{"formula": "NaBiSn₂O₆", "sg": "R3", "xc": "DFT-HSE06", "softest optical mode frequency at q = 0 (negative if unstable) [cm^-1]": 119.7}